formula; space group; case; method; result
In2Te; Cmcm; (001) slab, In2Te-terminated, with In2Te beneath; r2SCAN+rVV10; surface energy γ 0.2 J m⁻²
BaSr2O3; Immm; -; DFT-r2SCAN; volume 19 Å^3/atom
Sr2Nb5O9; P4/mmm; neutral Sr vacancy, Sr-rich; DFT-r2SCAN; defect formation energy 3.1 eV
Pb3GeO5; P21; Bi substituting for Pb, 2a (0.48, 0.25, 0.05); r2SCAN with HSE06 band edges; PL FWHM (300 K, hole capture, initial charge 0) 0.67 eV